TiVGa2 (space group P4/mmm)
functional: r²SCAN
average interband contribution to Im(ε) in the 800–2500 nm range: 29

Ba$_{2}$ZnGa$_{7}$ (space group P-4m2)
functional: r²SCAN
average interband contribution to Im(ε) in the 800–2500 nm range: 30

Zr2Ta3Mo (space group R-3m)
functional: r²SCAN
average interband contribution to Im(ε) in the 800–2500 nm range: 49

TiFeCo$_{2}$Ir$_{2}$Ga$_{2}$ (space group P-4m2)
functional: r²SCAN
average interband contribution to Im(ε) in the 800–2500 nm range: 14

Fe2CuAl2 (space group R-3m)
functional: r²SCAN
average interband contribution to Im(ε) in the 800–2500 nm range: 38

Ge$_{2}$Te$_{2}$S (space group Cmc2$_{1}$)
functional: r2SCAN+rVV10
average interband contribution to Im(ε) in the 800–2500 nm range: 29

Zr$_{4}$MoZn$_{3}$ (space group P4/mmm)
functional: r²SCAN
average interband contribution to Im(ε) in the 800–2500 nm range: 34

ScRhPtAu (space group Pmmm)
functional: r²SCAN
average interband contribution to Im(ε) in the 800–2500 nm range: 23

Sr$_{2}$Au$_{4}$SnSb$_{3}$ (space group P-4m2)
functional: r2SCAN+rVV10
average interband contribution to Im(ε) in the 800–2500 nm range: 24

Er$_{3}$Rh$_{3}$Ga$_{8}$ (space group Immm)
functional: r²SCAN
average interband contribution to Im(ε) in the 800–2500 nm range: 35

ScTe3 (space group P21/m)
functional: r2SCAN+rVV10
average interband contribution to Im(ε) in the 800–2500 nm range: 13

Mg4AgAu5 (space group P4/mmm)
functional: r²SCAN
average interband contribution to Im(ε) in the 800–2500 nm range: 33

Pd$_{5}$Ag$_{2}$Zn (space group I4/mmm)
functional: r²SCAN
average interband contribution to Im(ε) in the 800–2500 nm range: 41

Sr5In2Al3Sn (space group P-6m2)
functional: r²SCAN
average interband contribution to Im(ε) in the 800–2500 nm range: 24

ScMgSb (space group P4/nmm)
functional: r²SCAN
average interband contribution to Im(ε) in the 800–2500 nm range: 7.2

LaSeS (space group I4/mmm)
functional: r²SCAN
average interband contribution to Im(ε) in the 800–2500 nm range: 2.8

Hf$_{3}$CP (space group Cmcm)
functional: r²SCAN
average interband contribution to Im(ε) in the 800–2500 nm range: 29

Y$_{4}$Ge$_{3}$Si (space group Pmm2)
functional: r²SCAN
average interband contribution to Im(ε) in the 800–2500 nm range: 17

Mg$_{4}$Ag$_{3}$Sn (space group R-3m)
functional: r²SCAN
average interband contribution to Im(ε) in the 800–2500 nm range: 39

GeNbTe (space group P4/nmm)
functional: r2SCAN+rVV10
average interband contribution to Im(ε) in the 800–2500 nm range: 10

SrScGa$_{2}$Al$_{2}$ (space group P-3m1)
functional: r²SCAN
average interband contribution to Im(ε) in the 800–2500 nm range: 30

TaNb2Ir (space group P42/mmc)
functional: r²SCAN
average interband contribution to Im(ε) in the 800–2500 nm range: 58

Hf$_{2}$IrPd (space group Cmcm)
functional: r²SCAN
average interband contribution to Im(ε) in the 800–2500 nm range: 34

HfZr$_{2}$Pd$_{9}$ (space group P4/mmm)
functional: r²SCAN
average interband contribution to Im(ε) in the 800–2500 nm range: 12